Simulation summary

Formula, System, Theory, Remark, 0 K dissociation energy [eV]
gas-phase dissociation Te(tBu)Cl⁻ → TeCl + tBu⁻, -, ωB97M-V//ωB97X-D3(BJ), not checked against measurements, 3.68
the gas-phase dissociation Zr(NMe2)3(O2CH)⁺ → Zr(NMe2)2(O2CH)⁺ + NMe2, -, ωB97M-V//ωB97X-D3(BJ), not checked against measurements, 2.10
gas-phase dissociation NiH(iPr-amd)⁺ → Ni(iPr-amd) + H⁺, "iPr-amd: N,N'-diisopropylacetamidinato", ωB97M-V//ωB97X-D3(BJ), not checked against measurements; a ground state's spin is unsure, 8.83
gas-phase dissociation Hf(SiH3)(NMe2)3⁺ → Hf(NMe2)3⁺ + SiH3, -, ωB97M-V//ωB97X-D3(BJ), not checked against measurements, 0.90
the gas-phase dissociation NbF4(NHtBu)⁺ → NbF3(NHtBu) + F⁺, -, ωB97M-V//ωB97X-D3(BJ), not checked against measurements; the ion is at best metastable, 13.62
gas-phase dissociation SiCl3(hfac)⁻ → SiCl3 + hfac⁻, hfac: hexafluoroacetylacetonato, ωB97M-V//ωB97X-D3(BJ), not checked against measurements, 3.12
gas-phase dissociation Se(NHMe)(NEtMe)⁻ (in loosely held pieces) → Se(NHMe)⁻ + NEtMe, -, ωB97M-V//ωB97X-D3(BJ), not checked against measurements; the ion is at best metastable, 0.34
gas-phase dissociation CoCp(CO)(CNMe)⁺ → Co(CO)(CNMe)⁺ + Cp, CNMe: methyl isocyanide, ωB97M-V//ωB97X-D3(BJ), not checked against measurements; the double hybrid and the other functionals disagree, 2.88
gas-phase dissociation PtCl2(cod)⁺ → PtCl(cod) + Cl⁺, "cod: 1,5-cyclooctadiene", ωB97M-V//ωB97X-D3(BJ), not checked against measurements, 7.77
gas-phase dissociation AsH(NEtMe)2⁻ → As(NEtMe)2⁻ + H, -, ωB97M-V//ωB97X-D3(BJ), not checked against measurements; the ion is at best metastable, 1.43
the gas-phase dissociation VH(vinyl)3⁻ (rearranged) → V(vinyl)3⁻ (rearranged) + H, -, ωB97M-V//ωB97X-D3(BJ), "not checked against measurements; unsure, as CCSD(T) disagrees", 2.76
"anion dissociation (ZrCl3(NiPr2)⁻ → ZrCl2(NiPr2) + Cl⁻, gas phase)", -, ωB97M-V//ωB97X-D3(BJ), not checked against measurements, 2.60